Calculated properties

Compound; Case; Functional; Remark; Result
aqueous-phase H3PO4 attack cleaving the Ti–N linkage of the Ti(OH)3-NHTi(OH)3 cluster representing an oxidized titanium nitride surface; 3 further explicit waters, etchant at 1 mol/L, a path on which the metal first binds the new group; ωB97M-V/C-PCM//B3LYP-D4; "this method missed its lab check; the metal has fewer neighbors than in many solids, so may react far more easily than its film; the metal may hold too few waters; ωB97M-V's barriers on metals are below measured ones; forms with a further bridge, which can be much lower, were left out"; "ΔG‡ at 25 °C (maximum rise in G from the reactants or any prior minimum) 44.2 kJ mol⁻¹; log10 of the per-bond transition state theory rate in s⁻¹ at 25 °C in 1 M etchant 5.1"
aqueous-phase Si-O bond-breaking reaction between the HF2⁻ anion and SiH3-OH; 3 further explicit waters, etchant at 1 mol/L, associative path; ωB97M-V/C-PCM//B3LYP-D4; this method missed its lab check; "ΔG‡ at 25 °C (maximum rise in G from the reactants or any prior minimum) 57.3 kJ mol⁻¹; log10 of the per-bond transition state theory rate in s⁻¹ at 25 °C in 1 M etchant 2.7"
the aqueous cleavage of the Si-O bond of Si(OH)2F-OSi(OH)3 (a cluster model of SiO2) by F⁻; 3 further explicit waters, etchant at 1 mol/L, associative path; PBE0-D3(BJ)/SMD//B3LYP-D4; this method missed its lab check; "ΔG‡ at 25 °C (maximum rise in G from the reactants or any prior minimum) 67.9 kJ mol⁻¹; log10 of the per-bond transition state theory rate in s⁻¹ at 25 °C in 1 M etchant 0.9"
the aqueous cleavage of the Ge-O bond of Ge(OH)F2-OGe(OH)3 (a cluster model of GeO2) by water; 3 further explicit waters, in pure water, associative path; r2SCAN-D4/SMD//B3LYP-D4; this method missed its lab check; "activation free energy at 25 °C (largest rise from the reactants or any earlier minimum, on or off the pathway) 26.5 kJ mol⁻¹; per-bond log10 TST rate (rate in s⁻¹) in water alone at T = 25 °C 8.2"
the aqueous cleavage of the Si-Si bond of Si(OH)F-Si on an edge of a ten-atom cage cut from silicon and capped with H, as on a (100) face (a cluster model of silicon) by HF; 3 further explicit waters, etchant at 1 mol/L, associative path; r2SCAN-D4/SMD//B3LYP-D4; this method missed its lab check; "ΔG‡ at 25 °C (maximum rise in G from the reactants or any prior minimum) 53.0 kJ mol⁻¹; log10 of the per-bond transition state theory rate in s⁻¹ at 25 °C in 1 M etchant 3.5"
the aqueous cleavage of the Si-O bond of Si(NHSiH3)(OSiH3)(OH)-OSiH3 (a cluster model of silicon oxynitride) by OH⁻; 3 further explicit waters, etchant at 1 mol/L, associative path; ωB97M-V/C-PCM//B3LYP-D4; this method missed its lab check; "ΔG‡ at 25 °C (maximum rise in G from the reactants or any prior minimum) 43.7 kJ mol⁻¹; log10 of the per-bond transition state theory rate in s⁻¹ at 25 °C in 1 M etchant 5.1"
breaking of the Si–O linkage by the HF2⁻ ion in water for phosphosilicate glass modeled as the SiF3-OPO(OH)2 cluster; 3 further explicit waters, etchant at 1 mol/L, an alternative to the lowest path found, associative path; PBE0-D3(BJ)/SMD//B3LYP-D4; this method missed its lab check; ΔG‡ at 25 °C (maximum rise in G from the reactants or any prior minimum) 31.4 kJ mol⁻¹
the aqueous cleavage of the Si-Ge bond of Si(OH)3-GeH3 (a cluster model of SiGe) by HF; 3 further explicit waters, etchant at 1 mol/L, associative path; ωB97M-V/SMD//B3LYP-D4; "this method missed its lab check; ωB97M-V's barriers for Ge and SiGe are far above those from measured etch rates"; "ΔG‡ at 25 °C (maximum rise in G from the reactants or any prior minimum) 53.5 kJ mol⁻¹; log10 of the per-bond transition state theory rate in s⁻¹ at 25 °C in 1 M etchant 3.4; decimal logarithm of the second-order Eyring rate coefficient per bond in dm³ mol⁻¹ s⁻¹ at 25 °C and infinite dilution 3.4"
Si–Ge bond oxidation in Si(OH)3-GeH3 (SiGe cluster model) by aqueous H2O2; 3 further explicit waters, etchant at 1 mol/L, multistep oxidation; r2SCAN-D4/SMD//B3LYP-D4; "this method missed its lab check; ωB97M-V's barriers for Ge and SiGe are far above those from measured etch rates"; "ΔG‡ at 25 °C (maximum rise in G from the reactants or any prior minimum) 56.0 kJ mol⁻¹; log10 of the per-bond transition state theory rate in s⁻¹ at 25 °C in 1 M etchant 3.0"
the aqueous oxidation of the Ge-Si bond of Ge(SiH3)(OH)2-SiH3 (a cluster model of SiGe) by HO2⁻; 2 further explicit waters, etchant at 1 mol/L, multistep oxidation; r2SCAN-D4/SMD//B3LYP-D4; "this method missed its lab check; another path, with a much lower barrier, may be taken instead; ωB97M-V's barriers for Ge and SiGe are far above those from measured etch rates"; "ΔG‡ at 25 °C (maximum rise in G from the reactants or any prior minimum) 30.0 kJ mol⁻¹; log10 of the per-bond transition state theory rate in s⁻¹ at 25 °C in 1 M etchant 7.5"
the aqueous cleavage of the Si-N bond of Si(CH3)3-NHSiH3 (a cluster model of SiCN) by HF2⁻; 3 further explicit waters, etchant at 1 mol/L, associative path; LC-ωPBE-D3(BJ)/SMD//B3LYP-D4; "this method missed its lab check; ωB97M-V's Si-N barriers are far below those from measured etch rates"; "ΔG‡ at 25 °C (maximum rise in G from the reactants or any prior minimum) 79.4 kJ mol⁻¹; log10 of the per-bond transition state theory rate in s⁻¹ at 25 °C in 1 M etchant -1.1"
breaking of the Si-O bond of Si(OH)2-O by HF under aqueous conditions in strained SiO2 modeled as the cyclic cluster Si(OH)2O(SiH2O); 3 further explicit waters, etchant at 1 mol/L, associative path; LC-ωPBE-D3(BJ)/SMD//B3LYP-D4; this method missed its lab check; "ΔG‡ at 25 °C (maximum rise in G from the reactants or any prior minimum) 33.4 kJ mol⁻¹; log10 of the per-bond transition state theory rate in s⁻¹ at 25 °C in 1 M etchant 6.9"
the aqueous cleavage of the Ge-O bond of Ge(OH)F2-OGe(OH)3 (a cluster model of GeO2) by H3PO4; 3 further explicit waters, etchant at 1 mol/L, associative path; r2SCAN-D4/SMD//B3LYP-D4; this method missed its lab check; "activation free energy at 25 °C (largest rise from the reactants or any earlier minimum, on or off the pathway) 33.3 kJ mol⁻¹; log10 of the per-bond transition state theory rate in s⁻¹ at 25 °C in 1 M etchant 7.0"
breaking of the Si-N bond in a cluster model of SiCN, Si(CH3)(NH2)2-NHSiH3, by HF with H3O⁺ participation in the aqueous phase; 3 further explicit waters, etchant at 1 mol/L, its parts already together, associative path; LC-ωPBE-D3(BJ)/SMD//B3LYP-D4; "this method missed its lab check; probably overstates the barrier, as another protonated group would leave first; another path, with a much lower barrier, may be taken instead; ωB97M-V's Si-N barriers are far below those from measured etch rates"; "ΔG‡ at 25 °C (maximum rise in G from the reactants or any prior minimum) 49.0 kJ mol⁻¹; per-bond log10 TST rate (rate in s⁻¹) for 1 M preassociated etchant at T = 25 °C 4.2"
Si-Cl acid hydrolysis of SiH2(SiH3)-Cl with H3O⁺ (halogen-etched Si cluster model, aqueous); 3 further explicit waters, etchant at 1 mol/L, associative path; ωB97M-V/C-PCM//B3LYP-D4; "this method missed its lab check; probably too high, as the hydronium must stay beside the bond"; "ΔG‡ at 25 °C (maximum rise in G from the reactants or any prior minimum) 80.5 kJ mol⁻¹; log10 of the per-bond transition state theory rate in s⁻¹ at 25 °C in 1 M etchant -1.3"
aqueous-phase rupture of the Si–O linkage by H3PO4 in gallium silicate modeled as the cluster Si(OH)3-OGa(OH)2(H2O); 3 further explicit waters, etchant at 1 mol/L, an alternative to the lowest path found, associative path; r2SCAN-D4/SMD//B3LYP-D4; "this method missed its lab check; the metal has fewer neighbors than in many solids, so may react far more easily than its film; the metal may hold too few waters; forms with a further bridge, which can be much lower, were left out"; ΔG‡ at 25 °C (maximum rise in G from the reactants or any prior minimum) 55.2 kJ mol⁻¹
the aqueous cleavage of the Ge-H bond of Ge(SiH3)2(OH)-H (a cluster model of SiGe) by HF2⁻; 3 further explicit waters, etchant at 1 mol/L, an alternative to the lowest path found, associative path; ωB97M-V/C-PCM//B3LYP-D4; "this method missed its lab check; rough, as a constrained structure stands in for a saddle; ωB97M-V's barriers for Ge and SiGe are far above those from measured etch rates"; ΔG‡ at 25 °C (maximum rise in G from the reactants or any prior minimum) 114.8 kJ mol⁻¹
Ge–Ge oxidation in GeH2(GeH3)–GeH3 (Ge cluster model) by HO2⁻(aq); 3 further explicit waters, etchant at 1 mol/L, one-step oxidation; ωB97M-V/SMD//B3LYP-D4; "this method missed its lab check; probably too high, as this functional overestimates saddles with a long O-O bond; ωB97M-V's barriers for Ge and SiGe are far above those from measured etch rates"; "ΔG‡ at 25 °C (maximum rise in G from the reactants or any prior minimum) 120.7 kJ mol⁻¹; log10 of the per-bond transition state theory rate in s⁻¹ at 25 °C in 1 M etchant -8.4; decimal logarithm of the second-order Eyring rate coefficient per bond in dm³ mol⁻¹ s⁻¹ at 25 °C and infinite dilution -8.4"
cleavage of the Si–N bond of the silicon nitride cluster model Si(NH2)2(OH)-NH2 by HF in aqueous solution; 3 further explicit waters, etchant at 1 mol/L, an alternative to the lowest path found, associative path; ωB97M-V/SMD//B3LYP-D4; "this method missed its lab check; ωB97M-V's Si-N barriers are far below those from measured etch rates"; ΔG‡ at 25 °C (maximum rise in G from the reactants or any prior minimum) 20.0 kJ mol⁻¹
aqueous-phase Ge–H bond breaking by the HF2⁻ ion in Ge(GeH3)2F-H (a molecular model of germanium); 3 further explicit waters, etchant at 1 mol/L, associative path; PBE0-D3(BJ)/SMD//B3LYP-D4; "this method missed its lab check; ωB97M-V's barriers for Ge and SiGe are far above those from measured etch rates"; "ΔG‡ at 25 °C (maximum rise in G from the reactants or any prior minimum) 117.8 kJ mol⁻¹; log10 of the per-bond transition state theory rate in s⁻¹ at 25 °C in 1 M etchant -7.8"
aqueous Si(SiH3)(OH)2-SiH3 + H2O reaction assisted by NH3 (Si–Si cleavage in a cluster model of silicon); 3 further explicit waters, etchant at 1 mol/L, associative path; LC-ωPBE-D3(BJ)/SMD//B3LYP-D4; this method missed its lab check; "ΔG‡ at 25 °C (maximum rise in G from the reactants or any prior minimum) 52.5 kJ mol⁻¹; log10 of the per-bond transition state theory rate in s⁻¹ at 25 °C in 1 M etchant 3.6"
aqueous oxidation of the Si-P bond of SiH2(OH)-PH2 (a cluster model of phosphorus-doped silicon) by peracetic acid; 3 further explicit waters, etchant at 1 mol/L, an alternative to the lowest path found, multistep oxidation; r2SCAN-D4/SMD//B3LYP-D4; this method missed its lab check; ΔG‡ at 25 °C (maximum rise in G from the reactants or any prior minimum) 46.7 kJ mol⁻¹
aqueous cleavage of the Sn-O bond of Sn(OH)3-OIn(OH)2(H2O) (a cluster model of an oxide of In, Ga, Zn or Sn, such as IGZO or ITO) by OH⁻; 3 further explicit waters, etchant at 1 mol/L, hydrolysis; ωB97M-V/C-PCM//B3LYP-D4; "this method missed its lab check; the metal has fewer neighbors than in many solids, so may react far more easily than its film; the metal may hold too few waters; ωB97M-V's barriers on metals are below measured ones; forms with a further bridge, which can be much lower, were left out"; "ΔG‡ at 25 °C (maximum rise in G from the reactants or any prior minimum) 48.3 kJ mol⁻¹; log10 of the per-bond transition state theory rate in s⁻¹ at 25 °C in 1 M etchant 4.3"
the aqueous cleavage of the Si-Si bond of Si(SiH3)2(OH)-SiH3 (a cluster model of silicon) by HO2⁻ (keeping its O-O bond); 3 further explicit waters, etchant at 1 mol/L, associative path; LC-ωPBE-D3(BJ)/SMD//B3LYP-D4; this method missed its lab check; "ΔG‡ at 25 °C (maximum rise in G from the reactants or any prior minimum) 69.2 kJ mol⁻¹; log10 of the per-bond transition state theory rate in s⁻¹ at 25 °C in 1 M etchant 0.7"
H3PO4 attack on a Si(NH2)3-NHCH3 cluster representing SiCN with Si–N bond rupture in aqueous medium; 3 further explicit waters, etchant at 1 mol/L, an alternative to the lowest path found, associative path; LC-ωPBE-D3(BJ)/SMD//B3LYP-D4; "this method missed its lab check; ωB97M-V's Si-N barriers are far below those from measured etch rates"; ΔG‡ at 25 °C (maximum rise in G from the reactants or any prior minimum) 47.4 kJ mol⁻¹
aqueous silicon nitride etch step in which water breaks the Si-N bond of the model cluster Si(NH2)2F-NHSiH3 with the help of F⁻; 3 further explicit waters, etchant at 1 mol/L, a second alternative to the lowest path found, associative path; ωB97M-V/C-PCM//B3LYP-D4; "this method missed its lab check; ωB97M-V's Si-N barriers are far below those from measured etch rates"; ΔG‡ at 25 °C (maximum rise in G from the reactants or any prior minimum) 76.4 kJ mol⁻¹
aqueous cleavage of the Si-O bond of SiF3-OSi(CH3)3 (a cluster model of a silylated oxide or low-k film) by HF; 3 further explicit waters, etchant at 1 mol/L, associative path; LC-ωPBE-D3(BJ)/SMD//B3LYP-D4; this method missed its lab check; "ΔG‡ at 25 °C (maximum rise in G from the reactants or any prior minimum) 45.6 kJ mol⁻¹; log10 of the per-bond transition state theory rate in s⁻¹ at 25 °C in 1 M etchant 4.8"
the aqueous cleavage of the Si-O bond of Si(OH)F2-OSiH3 (a cluster model of SiO2) by two HF; 3 further explicit waters, etchant at 1 mol/L, its parts already together, associative path; LC-ωPBE-D3(BJ)/SMD//B3LYP-D4; this method missed its lab check; "ΔG‡ at 25 °C (maximum rise in G from the reactants or any prior minimum) 39.6 kJ mol⁻¹; per-bond log10 TST rate (rate in s⁻¹) for 1 M preassociated etchant at T = 25 °C 5.9"
HBr attack on an InCl2(H2O)-SbH2 cluster representing InSb with In–Sb bond rupture in aqueous medium; 3 further explicit waters, etchant at 1 mol/L, its parts already together, a path on which the metal first binds the new group; r2SCAN-D4/SMD//B3LYP-D4; "this method missed its lab check; the metal has fewer neighbors than in many solids, so may react far more easily than its film; the metal may hold too few waters; ωB97M-V's barriers on metals are below measured ones"; "ΔG‡ at 25 °C (maximum rise in G from the reactants or any prior minimum) 81.2 kJ mol⁻¹; per-bond log10 TST rate (rate in s⁻¹) for 1 M preassociated etchant at T = 25 °C -1.4"
OH⁻-induced Si–Si cleavage of Si(SiH3)(OH)F-SiH3 in water (cluster model for Si); 3 further explicit waters, etchant at 1 mol/L, associative path; ωB97M-V/C-PCM//B3LYP-D4; this method missed its lab check; "ΔG‡ at 25 °C (maximum rise in G from the reactants or any prior minimum) 36.8 kJ mol⁻¹; log10 of the per-bond transition state theory rate in s⁻¹ at 25 °C in 1 M etchant 6.3"
the aqueous oxidation of the Si-Si bond of SiH2(OH)-Si(SiH3)(GeH3)2 (a cluster model of SiGe) by H2O2; 3 further explicit waters, etchant at 1 mol/L, multistep oxidation; ωB97M-V/C-PCM//B3LYP-D4; this method missed its lab check; "ΔG‡ at 25 °C (maximum rise in G from the reactants or any prior minimum) 90.5 kJ mol⁻¹; log10 of the per-bond transition state theory rate in s⁻¹ at 25 °C in 1 M etchant -3.1"
hydrolytic Si–O scission aided by HF(aq) in the Si(OSiH3)2(CH3)-OSiH3 cluster representing a low-k SiCOH dielectric; 3 further explicit waters, etchant at 1 mol/L, direct path with no adduct; ωB97M-V/SMD//B3LYP-D4; this method missed its lab check; "ΔG‡ at 25 °C (maximum rise in G from the reactants or any prior minimum) 105.0 kJ mol⁻¹; log10 of the per-bond transition state theory rate in s⁻¹ at 25 °C in 1 M etchant -5.6; decimal logarithm of the second-order Eyring rate coefficient per bond in dm³ mol⁻¹ s⁻¹ at 25 °C and infinite dilution -5.6"